| compound | space group | case | functional | remark | result |
|---|---|---|---|---|---|
| Ti(0001) with 7.6 F/nm² on the terrace | - | etch step *TiF3 + *F → TiF4(g) (the Ti is an adatom, and takes F from the terrace), surface unit cell of 1.19 nm² | transition-state theory on RPBE//r2SCAN+rVV10 | not checked against measurements; a higher saddle may lie on the way; its electronic state is in doubt; r2SCAN+rVV10's magnetism here may be an artefact; the products lie above the transition state | log10 k for crossing the barrier at 25 °C (k in s⁻¹) -2.3; log10 k for crossing the barrier at 250 °C (k in s⁻¹) 4.2; log10 k for crossing the barrier at 600 °C (k in s⁻¹) 7.7 |
| fluorinated w-ZnO(10-10), 11.9 F nm⁻² | - | surface Zn atom (bonded to O and 2 F, and to F of the adsorbate; 1.2 Å below the adsorbate-free surface's top heavy atom) beside intact adsorbed MoF6, adsorption density 0.75 nm⁻² | HSE06 ΔSCF on r2SCAN+rVV10 geometries | its lab check passed, but had no case like this; the surface is metastable, as it has a lower form; partly dissociated, with a bond stretched by over 18%; its calibration, in a metal, may not carry over; at best metastable, as a reacted form is lower; a bond of the surface opens | BE(Zn 2p3/2) relative to E_vac of the surface prior to adsorption (single-line experimental calibration) 1028.58 eV |
| ZnTe | F-43m | Sb on Te's site, charge -1, no free-carrier scattering, 1e20 defects/cm³ | HSE06 (partly with r2SCAN force constants) + T-matrix and Boltzmann transport | the same calculation in r2SCAN missed its lab check on dopants that give free carriers; the defect's scattering is probably a little low; the change in the bonds probably reaches beyond the atoms calculated | reduction in lattice thermal conductivity at 300 K 4.9 %; additional thermal resistivity at 300 K 2.8 m K/kW |
| N substituting for O near the a-Al2O3/a-In3GaZn2O8 interface | - | 0.2 Å from interface 1 in a-Al2O3, coordinated by 3 Al | HSE06 | one site in one model; a metastable level; this method missed its lab check; includes rebonding | configuration-coordinate difference ΔQ between the +1 and 0 charge states 10.8 amu^½ Å |
| reaction TiI4(g) + 10 SiH2I2(g) → TiSi2(s) + 8 SiHI3(g) + 6 H2(g) | - | - | CCSD(T) with measured sublimation enthalpies and rev-vdW-DF2's formation energy of the solid | - | change in enthalpy on reaction, ΔH, at 298 K -0.82 eV |
| the reaction Ti(Cp)* → Ti(cyclo[CCHCHCHCH])* + H* on Si/Ti-terminated Ti5Si3(0001) | - | - | r2SCAN+rVV10//rev-vdW-DF2 | this method puts whole depositions too far uphill; run without spin, with rev-vdW-DF2's change with spin added; the program warned about an electronic state | ΔE_rxn (species adsorbed separately) -0.78 eV |
| AlH(CH3)Cl on the Al-terminated (10-11) surface of Ni2Al3 | - | - | RPBE//rev-vdW-DF2 | the same calculation in rev-vdW-DF2 missed its lab check on binding energies | harmonic free energy of adsorption at 10 Pa and 200 °C -0.38 eV; harmonic free energy of adsorption at 10 Pa and 300 °C -0.12 eV; harmonic free energy of adsorption at 10 Pa and 400 °C 0.15 eV |
| 4H-silicon carbide | - | magnesium dopant on a silicon site adjacent to a magnesium dopant on a silicon site (Mg_Si–Mg_Si), Si h site and Si k site, spin polarization 2 μB at q=0, 3 μB at q=-1, metastable atomic arrangement at q=0 | HISS | may be a broken-symmetry spin state; the spin is unsure; this method missed its lab check | (0/-) acceptor level above the valence band 0.80 eV; (0/-) acceptor level below the conduction band 2.89 eV |
| SiH3Cl* dissociation into SiH3* and Cl* on Si-terminated Mo3Si(110) with 7.4 preadsorbed Br atoms per nm² | - | 1.35 nm² surface supercell | r2SCAN+rVV10//rev-vdW-DF2 | the same calculation in rev-vdW-DF2 missed its lab check on clean surfaces' barriers; the layer rearranges into a higher form than its reference, and a lower one may exist | activation energy from the adsorbed reactant 1.25 eV; energy of the activated complex relative to the reactant in the gas phase 0.98 eV |
| In-Ga-Zn oxide (amorphous, 1:1:4 metal atomic ratio) | - | Ga atom (bonded to 5 O; 3.84 Å from the defect) at an O vacancy (charge 0; the missing O was bonded to 4 Zn; nearest metals Zn at 1.6 Å, Zn at 1.7 Å, Zn at 1.8 Å, Zn at 1.8 Å and Ga at 3.5 Å) | r2SCAN | not checked against measurements; a learned potential made the glass; with the core hole its sign may differ | initial-state Ga 1s binding energy relative to the average for gallium in the defect-free film 0.18 eV; initial-state Ga 1s core-level binding energy shift relative to the same atom in the defect-free structure 0.01 eV |
| niobium diboride | P6/mmm | lanthanum diffusion by exchange with a vacancy, on the Nb sublattice, in a pair with one Nb vacancy | r2SCAN | not checked against measurements; the ideal crystal is unstable in this method; activation energies built on it missed their lab check | migration energy in the (001) plane 5.66 eV; upper bound on the 3D migration barrier 9.18 eV; energy of the highest solute–vacancy exchange transition state above the lowest-energy solute–vacancy pair 3.48 eV |
| 5-cation-layer (10-10) free-standing slab of La2O3 in the hexagonal P-3m1 phase | - | indexed with a = 3.9 Å, b = 3.9 Å, c = 6.1 Å, no adsorbates | r2SCAN+rVV10 | not checked against measurements | distance between cation planes 1 and 2, counting from the side with the higher vacuum potential 3.348 Å; distance between cation planes 2 and 3, counting from the side with the higher vacuum potential 3.432 Å; distance between cation planes 3 and 4, counting from the side with the higher vacuum potential 3.432 Å; distance between cation planes 4 and 5, counting from the side with the higher vacuum potential 3.346 Å |